Sc3Sb2S [P-3m1] | r²SCAN | bulk modulus: 78 GPa
RaCu2O4 [Cmmm] | r2SCAN+U | bulk modulus: 64 GPa
Sr2Sn2V4WMoO22 [P1] | r²SCAN | bulk modulus: 61 GPa
Ta1 Te4 Ti1 [P2/m] | r2SCAN+D4 | bulk modulus: 29 GPa
ZnBe2Se3 [Imm2] | r²SCAN | bulk modulus: 74 GPa
Bi1 O6 Sb1 Sn1 [P312] | r²SCAN | bulk modulus: 146 GPa
ordered AuCd<sub>0.75</sub>Zn<sub>0.25</sub> [Cmmm] | r²SCAN | bulk modulus: 111 GPa
RhSn [P213] | r²SCAN | bulk modulus: 160 GPa
Sc3HfN4 [Pm-3m] | GGA-PBEsol | bulk modulus: 235 GPa
FePd [P4/nmm] | r²SCAN | bulk modulus: 172 GPa
Ag2 Ca1 Si2 [I4/mmm] | r²SCAN | bulk modulus: 84 GPa
Cu1 Li1 Po1 [F-43m] | r²SCAN | bulk modulus: 50 GPa